Mg2B (R-3m) / r²SCAN / electrical resistivity at 300 K 6.6 μΩ·cm
Na2CaSiSe4 (I-42m) / r²SCAN / average volume per atom 24.1 Å³ per atom
CuGePS (R3m), same cell size and shape as CuGePSe / HSEsol (remark: doubtful) / theoretical VBM–CBM gap 0.35 eV
Si3GeTe4I4 (P1) / PET-MAD-S 1.6+D3(BJ) (machine-learned potential) / average volume per atom 35.7 Å³ per atom
MnPt5 (Cmmm) / AM05 / magnetization M 0.75 Bohr magnetons per atom
SnSi7 (I-42m) / LMBJ / theoretical smallest direct gap 1.215 eV
AgInSe2O8 (C2/m) / TASK / electron effective mass m* 0.48 m0
AlBNP (Pmm2), (010) biaxial strain, ε = -2% / r²SCAN / theoretical VBM–CBM gap 0.00 eV